First-principles data

## monolayer H-MoTe2 on a polar monolayer of α-In2Se3, 2×2 on √3×√3 cells, rotated by 30°, the polar layer strained to fit, the polar layer's dipole away from H-MoTe2, which lies on its sixfold side
optB86b-vdW results
remark: not checked against measurements; rough, as the gap is nearly or fully closed
valence band edge of H-MoTe2 relative to the vacuum below the polar layer: -4.400 eV
conduction band offset (H-MoTe2's edge minus the polar layer's): 1.186 eV
conduction band edge of H-MoTe2 relative to the vacuum below the polar layer: -3.239 eV